Computed values

Task: estimate the DFT (PBEsol) result for NbP (I41md) (+2% biaxial strain in the (001) plane).
Answer: strain energy per atom 14.93 meV per atom and ⟨σ∥⟩ (tension positive) 7.666 GPa

Q: What does MACE-MPA-0 (machine-learned potential) give for tetragonal Ni₅Pd₃ (I4/mmm) (ε_biax = +1% in the (001) plane, all other strains zero)?
A: The strain energy per atom is 3.050 meV per atom and the ⟨σ∥⟩ (tension positive) is 3.724 GPa.

Q: What does PET-MAD-S 1.6+D3(BJ) (machine-learned potential) give for tetragonal BST50 (BaSrTi₂O₆) (P4mm) (uniaxially strained by -1.6% along [110])?
A: The strain energy per atom is 2.816 meV per atom and the σ_uniaxial (tensile > 0) is -4.627 GPa.

Q: What does PET-OMat-S (machine-learned potential) give for Nb7MoN8 (Pmm2) (+1.6% biaxial strain in the (010) plane, other dimensions held)?
A: The strain energy per atom is 12.69 meV per atom and the ⟨σ∥⟩ (tension positive) is 11.42 GPa.

Q: What does GFN1-xTB (tight binding) give for CoNiSi4 (R-3m) (+2% biaxial strain in the (10-10) plane)?
A: The strain energy per atom is 4.825 meV per atom and the ⟨σ∥⟩ (tension positive) is 2.603 GPa.

Q: What does DFT (PBEsol) give for tetragonal NbNO (I4₁md) (uniaxially strained by +1% along [110])?
A: The strain energy per atom is 0.693 meV per atom and the σ_uniaxial (tensile > 0) is 1.757 GPa.

Task: estimate the PET-MAD-S 1.6 (machine-learned potential) result for α-tin (Fd-3m) (+3% axial strain along [111] at fixed cross-section).
Answer: strain energy per atom 6.929 meV per atom and σ_uniaxial (tensile > 0) 2.026 GPa

Q: What does DFT (PBEsol) give for HfZrO4 (P-4m2) (+0.8% uniaxial strain along [001])?
A: The strain energy per atom is 0.544 meV per atom and the σ_uniaxial (tensile > 0) is 2.381 GPa.